Simulation summary

[CCSD(T)//ωB97X-D3(BJ)] the gas-phase dissociative electron attachment e⁻ + La(NH2)3 → La(NH2)2⁻ + NH2 (remark: not checked against measurements): thermodynamic threshold (T = 0 K) = 3.19 eV
[CCSD(T)//ωB97X-D3(BJ)] gas-phase dissociative ionization e⁻ + ReO2(OMe) → ReO2 + OCH3⁺ (rearranged) + 2 e⁻ (remark: not checked against measurements; some of this molecule's thresholds have a large triples correction): thermodynamic threshold (T = 0 K) = 12.03 eV
[B2GP-PLYP-D3(BJ)//ωB97X-D3(BJ)] gas-phase dissociative electron attachment e⁻ + GaMe(NiPr2) → GaMe + NiPr2⁻ (remark: not checked against measurements): thermodynamic threshold (T = 0 K) = 0.86 eV
[ωB97M-V//ωB97X-D3(BJ)] dissociative ionization of gaseous Ru(CO)2(NH3) to Ru(CO)2⁺ + NH3 + 2e⁻ by electron impact (remark: not checked against measurements; unsure, as CCSD(T) disagrees): thermodynamic threshold (T = 0 K) = 8.57 eV
[CCSD(T)//ωB97X-D3(BJ)] gas-phase dissociative ionization e⁻ + GaCl(NMe3) → Ga(NMe3)⁺ + Cl + 2 e⁻ (remark: not checked against measurements): thermodynamic threshold (T = 0 K) = 9.50 eV
[r²SCAN-D4//ωB97X-D3(BJ)] gas-phase dissociative ionization e⁻ + Ge(iPr)Cl3 → Ge(iPr)Cl2⁺ + Cl + 2 e⁻ (remark: not checked against measurements): thermodynamic threshold (T = 0 K) = 11.43 eV
[ωB97M-V//ωB97X-D3(BJ)] gas-phase dissociative electron attachment e⁻ + tBuBr → CH3CBr(CH2)CH3⁻ (as loosely held pieces) + H, parent molecule: tert-butyl bromide (remark: not checked against measurements): thermodynamic threshold (T = 0 K) = 0.89 eV
[B2GP-PLYP-D3(BJ)//ωB97X-D3(BJ)] gas-phase dissociative ionization e⁻ + ZrCl2(OMe) → ZrCl(OMe)⁺ + Cl + 2 e⁻ (remark: not checked against measurements): thermodynamic threshold (T = 0 K) = 11.82 eV
[CCSD(T)//ωB97X-D3(BJ)] gas-phase dissociative electron attachment e⁻ + BMe2(NSi2H6) → BMe2 + NSi2H6⁻ (remark: not checked against measurements): thermodynamic threshold (T = 0 K) = 2.79 eV
[r²SCAN-D4//ωB97X-D3(BJ)] dissociative (e,2e) reaction of gas-phase WHCl2 leading to neutral WHCl and the Cl⁺ ion (remark: not checked against measurements): thermodynamic threshold (T = 0 K) = 17.57 eV
[B2GP-PLYP-D3(BJ)//ωB97X-D3(BJ)] gas-phase dissociative electron attachment e⁻ + Sn(vinyl)3 → Sn(vinyl)2⁻ + C2H3 (remark: not checked against measurements): thermodynamic threshold (T = 0 K) = 0.83 eV
[r²SCAN-D4//ωB97X-D3(BJ)] dissociative electron attachment to gas-phase FeI(CO)2 yielding Fe(CO)2⁻ + I (remark: not checked against measurements; a ground state's spin is unsure): thermodynamic threshold (T = 0 K) = 1.96 eV
[CCSD(T)//ωB97X-D3(BJ)] the gas-phase dissociative ionization e⁻ + RhO(OH) → RhO⁺ + OH + 2 e⁻ (remark: not checked against measurements; some of this molecule's thresholds have a large triples correction): thermodynamic threshold (T = 0 K) = 11.88 eV
[ωB97M-V//ωB97X-D3(BJ)] the gas-phase dissociative ionization e⁻ + CF2I2 → CFI2 + F⁺ + 2 e⁻: thermodynamic threshold (T = 0 K) = 22.21 eV
[PBE0-D3(BJ)//ωB97X-D3(BJ)] the gas-phase dissociative electron attachment e⁻ + PdS → Pd + S⁻ (remark: not checked against measurements): thermodynamic threshold (T = 0 K) = 0.68 eV
[PBE0-D3(BJ)//ωB97X-D3(BJ)] gas-phase dissociative electron attachment e⁻ + Rh(acac)(chd) → Rh(chd)⁻ + acac, acac: acetylacetonato, chd: 1,3-cyclohexadiene (remark: not checked against measurements): thermodynamic threshold (T = 0 K) = 3.99 eV
[CCSD(T)//ωB97X-D3(BJ)] the gas-phase dissociative ionization e⁻ + AlBr3(SMe2) → AlBr2(SMe2) + Br⁺ + 2 e⁻ (remark: not checked against measurements): thermodynamic threshold (T = 0 K) = 16.16 eV
[ωB97M-V//ωB97X-D3(BJ)] the gas-phase dissociative ionization e⁻ + CClBr2 → CClBr⁺ + Br + 2 e⁻ (remark: not checked against measurements): thermodynamic threshold (T = 0 K) = 11.15 eV
[r²SCAN-D4//ωB97X-D3(BJ)] dissociative (e,2e) reaction of gas-phase CFI2 leading to neutral CI2 and the F⁺ ion (remark: not checked against measurements): thermodynamic threshold (T = 0 K) = 21.98 eV
[CCSD(T)//ωB97X-D3(BJ)] the gas-phase ion-pair formation e⁻ + Rh(CO)(PH3) → Rh(PH3)⁻ + CO⁺ + e⁻ (remark: not checked against measurements; a ground state's spin is unsure): thermodynamic threshold (T = 0 K) = 15.35 eV
[r²SCAN-D4//ωB97X-D3(BJ)] gas-phase ion-pair dissociation e⁻ + Al(CF3)Cl2 → Al(CF3)Cl⁺ (rearranged) + Cl⁻ + e⁻ (remark: not checked against measurements): thermodynamic threshold (T = 0 K) = 7.92 eV
[PBE0-D3(BJ)//ωB97X-D3(BJ)] gas-phase dissociative electron attachment e⁻ + SiMe2(OiPr) → SiMe2 + OiPr⁻ (remark: not checked against measurements): thermodynamic threshold (T = 0 K) = 2.20 eV
[B2GP-PLYP-D3(BJ)//ωB97X-D3(BJ)] gas-phase dissociative ionization e⁻ + Ta(OMe)5 → Ta(OMe)4 + OCH3⁺ (rearranged) + 2 e⁻ (remark: not checked against measurements): thermodynamic threshold (T = 0 K) = 11.73 eV
[CCSD(T)//ωB97X-D3(BJ)] the gas-phase dissociative ionization e⁻ + TiF3(NH2) → TiF3⁺ + NH2 + 2 e⁻ (remark: not checked against measurements): thermodynamic threshold (T = 0 K) = 13.02 eV